Simulation summary

## magnesium impurity at the CSL Σ3 (112)[1-10] symmetric tilt boundary in face-centred cubic aluminum, replacing the least crowded aluminum atom, one solute atom for every 0.78 nm²
r2SCAN meta-GGA results
remark: this method missed its lab check
segregation energy relative to a substitutional site in bulk Al (negative = favorable segregation): -0.23 eV